Simulation summary

- trigonal AlPtHf [P31m], neutral platinum-on-aluminum antisite defect (Pt_{Al}), simulation box of 27 atoms: SCAN+rVV10 density of states within about 0.4 eV of the Fermi energy 0.466 states/eV per atom
- orthorhombic CuPt2Co2(110) [Imm2], 4.3 Å thin film: SOGGA work function 5.3 eV
- orthorhombic InAl2Cu3Y3 [Amm2]: DFT-r2SCAN mean nearest-neighbour (NN) distance of aluminum for a coordination number of 12 3.005 angstrom
- LaPd3S4 [Pm-3n], Te substituting for S, 1 in 16: DFT-r2SCAN unit-cell parameter a 6.816 angstrom, mean dopant–neighbour distance over the 3 closest atoms 2.580 angstrom, ΔV/V (per-atom volumes) 2.255 %
- Sc4RhAu2Ag [R-3m]: HISS density of states within about 0.2 eV of the Fermi energy 0.448 states/eV per atom
- monoclinic Zn8Cu4Ag [C2/m], indium incorporated on the zinc sublattice (In_{Zn}) (12-fold site), 1 out of 16: DFT-r2SCAN (remark: doubtful) substitution energy E_sub 0.5 eV
- tetragonal RhZrMg [P4/nmm], silver incorporated on the magnesium sublattice (Ag_{Mg}), 1 out of 18: DFT-PBEsol density of states within about 0.4 eV of the Fermi energy 0.614 states/eV per atom
- rhombohedral AlZn2Ca4(10-11) [R-3m], 8.7 Å thin film: rMS-RPBEl density of states within about 0.2 eV of the Fermi energy 0.749 states/eV per atom